Calculated properties

crystal & symmetry & case & functional & remark & result \\
\hline
Fe2Ni2V & #12 & - & PBEsol+DMFT & not the ground state & largest lasting moment of a d shell in the paramagnet 0.973 μB; largest instantaneous moment of a d shell 2.038 μB; mass enhancement of the quasiparticles 1.978 \\
Co2Ni3Pt3Al4 & Pc & 2 + 2 superlattice & EAM (force field) & doubtful: it relaxed to a cell whose proportions differ from the given one's by over 8% & bulk modulus 152 GPa \\
Ba2CaMgPb2 & Pmc21 & 1 + 1 superlattice & PBEsol+D3 & doubtful: it includes the strain energy of another functional's geometry & formation energy -0.6 eV/atom \\
ordered Cd0.5Hg0.5SnSe & #49 & 1 + 1 superlattice & r2SCAN-L & doubtful & density of states within about 0.4 eV of the Fermi level 0.174 states/eV per atom \\